Computed values

the 180° domain wall on (010) in polar orthorhombic (Pca21) ZrO₂ (tetragonal pattern kept, polar layers shifted by half a cell, -3% biaxial strain perpendicular to the polar axis) was studied in LDA on r2SCAN+rVV10 geometries (remark: not checked against measurements; no true barrier, as the top lies below an end in this method), where its Eb for whole-wall migration by one step, oxygen staying within its cation tetrahedron equals -7.7 mJ/m².
the 180° domain wall on the (100) plane in tetragonal KNbO₃ (biaxially strained by -2% in the plane perpendicular to the polarization) was studied in r2SCAN (remark: not checked against measurements; the path didn't fully converge), where its barrier to domain-wall propagation by one step, whole wall moving together equals 258.7 mJ/m².
the 180° domain wall on (110) in tetragonal BaTiO3 (at -2.5% biaxial strain across the polar axis) was studied in LDA on r2SCAN+rVV10 geometries (remark: not checked against measurements; may not be converged with the cell's length), where its barrier to domain-wall propagation by one step, whole wall moving together equals 100.1 mJ/m².
Within r2SCAN+rVV10, the 180° domain wall parallel to (101̄0) in BN (wurtzite, P6_3mc) (zigzag inversion domain boundary of IDB* type, (0001) biaxial strain of -4%) (remark: not checked against measurements; the path didn't fully converge) is found to have a barrier to domain-wall propagation by one step, whole wall moving together of 1762.0 mJ/m² and a field needed to eliminate the energy barrier to moving the whole wall at 0 K of 68 MV/cm.
Within HSE06 on r2SCAN+rVV10 geometries, the 180° domain wall on (010) in polar orthorhombic (Pca21) Hf₀.₅Zr₀.₅O₂ (with the tetragonal pattern kept and the polar layers shifted by half a cell, cations ordered in planes that alternate along c, at +2% biaxial strain across the polar axis) (remark: not checked against measurements; no true barrier, as the top lies below an end in this method) is found to have an Eb for whole-wall migration by one step, oxygen staying within its cation tetrahedron of -18.5 mJ/m².